Calculated properties

NbW2Mo3 (#65), Vac(W)^{0} center, 36-atom cell, μ_i = μ_i(pure element); HSE (remark: doubtful: it includes the strain energy of another functional's geometry); defect formation enthalpy ΔH_f: 4.6 eV
AgRh5Se8 (I-4m2); HISS; average DOS within approximately ±0.4 eV of the Fermi level: 0.344 states/eV per atom
Ga5As4Sb (I-4); r²SCAN; calculated E_gap: 0.8 eV
Zr8Au (#139); PET-OMAD-S (machine-learned potential) (remark: doubtful: it relaxed to a cell whose proportions differ from the given one's by over 8%); C44: 39.54 GPa; polycrystalline Poisson's ratio ν (Hill average): 0.393; v_L (polycrystal): 3.912 km s⁻¹; isotropic aggregate V_S: 1.640 km s⁻¹; Debye temperature (elastic): 199.4 K
La2PoH4 (#166), Vac(La)^{0} center, supercell of 49 atoms; GGA-PBEsol; calculated largest spacing between adjacent energy levels near the Fermi level: 1.037 eV; calculated E_LUMO − E_HOMO: 0.000 eV
La2Cd2PSbO2 (#99), F(O) center, substituted fraction x = 1/8; SevenNet-0 (machine-learned potential); energy of substitution: -0.5 eV
CaZnGe2N4 (#82); MACE-MPA-0 (machine-learned potential); C44: 105.4 GPa; highest zone-center phonon frequency of the computed cell: 718.6 cm⁻¹; polycrystalline Poisson's ratio ν (Hill average): 0.310; v_L (polycrystal): 6.532 km s⁻¹; isotropic aggregate V_S: 3.427 km s⁻¹; Debye temperature (elastic): 487.3 K
(101)-oriented Ag2In surface (#141), thickness t = 8.2 Å; GGA-PBEsol (remark: doubtful); average DOS within approximately ±0.2 eV of the Fermi level: 0.386 states/eV per atom